{"formula": "LiScSi2O6 pyroxene(001) slab", "sg": "C2/c", "case": "5.0 Å thin film", "xc": "DFT-HSE06", "mean distance to the closest neighbouring atom [angstrom]": 1.657, "height difference between the highest and lowest nuclei in the film [angstrom]": 4.730, "minimum nearest-neighbour distance [angstrom]": 1.564}
{"formula": "La1 Rh1 Si2(001) slab", "sg": "Cmcm", "case": "8.4 Å thin film", "xc": "SOGGA", "remark": "doubtful: it includes the strain energy of another functional's geometry", "surface energy per unit area [J/m2]": 1.54}
{"formula": "Al5 Ba5 P1", "sg": "P-6m2", "case": "neutral antisite P on the Al sublattice (6-fold site), pure-element reservoirs, 44-atom supercell", "xc": "DFT-HSE06", "remark": "doubtful: it includes the strain energy of another functional's geometry", "formation enthalpy [eV]": -0.24}
{"formula": "Al2 O9 Sr3 Zr1", "sg": "P-3m1", "case": "Zn at the Al position, on 1 of 4 sublattice sites", "xc": "r2SCAN+SOC", "substitutional energy [eV]": 6.77}
{"formula": "Ag2 Pt3 Ti1", "sg": "P2/m", "xc": "DFT-r2SCAN", "length of lattice vector a [angstrom]": 4.089, "lattice constant b [angstrom]": 3.778, "lattice parameter c [angstrom]": 6.448, "volumetric mass density [g/cm3]": 14.92, "mean distance to the closest neighbouring atom [angstrom]": 2.739, "average distance from Ag to its 12 nearest neighbors [angstrom]": 2.831}
{"formula": "Sc6Zr3SO2", "sg": "C2/m", "xc": "DFT (LDA)", "remark": "doubtful: it includes the strain energy of another functional's geometry", "ΔE_f [eV atom⁻¹]": -1.38}
{"formula": "Co2 Ge1 N1 Sr1", "sg": "Cmcm", "case": "neutral vacant Co site, pure-element reservoirs, 30-atom supercell", "xc": "DFT-PBEsol", "formation enthalpy [eV]": 2.01}
{"formula": "As1 Na2 Rb1", "sg": "Pmmn", "xc": "DFT-PBEsol", "ΔE_f [eV atom⁻¹]": -0.36}
{"formula": "ScPdAuZn", "sg": "F-43m", "case": "(110) surface, 11.3 Å film", "xc": "PET-OMAD-S (machine-learned potential)", "surface energy per unit area [J/m2]": 1.19}
{"formula": "S2 Se4 Zr3", "case": "neutral vacant Zr site (next to 4 S and 2 Se) in a sheet, 27 atoms/cell", "xc": "DFT-r2SCAN", "remark": "doubtful", "electron affinity χ [eV]": 4.75}
{"formula": "Ca2CdSb2", "sg": "Pnma", "xc": "HISS+SOC", "theoretical energy gap [eV]": 0.72}
{"formula": "In1 Mo1 O4(010) slab", "sg": "Cmmm", "case": "10.2 Å thin film", "xc": "GAM", "work function φ [eV]": 4.71}
{"formula": "Cu2 In1 Pt3(010) slab", "sg": "Cmmm", "case": "12.1 Å thin film", "xc": "BEEF-vdW", "theoretical energy gap [eV]": 0.00}
{"formula": "Ag3 Ge1 S4", "sg": "I-42m", "case": "neutral vacant Ge site, pure-element reservoirs, 32-atom supercell", "xc": "r2SCAN+SOC", "remark": "doubtful: it includes the strain energy of another functional's geometry", "formation enthalpy [eV]": 4.66}
{"formula": "Ag1 Al9 Cu1 Pt1", "sg": "P4mm", "case": "neutral antisite Al on the Pt sublattice, 48 atoms/cell", "xc": "DFT-PBEsol", "electronic DOS in a window of about ±0.4 eV centered on the Fermi energy [states/eV per atom]": 0.297}
{"formula": "Ge3 O8 Ti1", "sg": "P2/m", "case": "neutral vacant Ge site (site 1 of 2), pure-element reservoirs, 48-atom supercell", "xc": "SCAN", "remark": "doubtful: it includes the strain energy of another functional's geometry", "formation enthalpy [eV]": 11.77}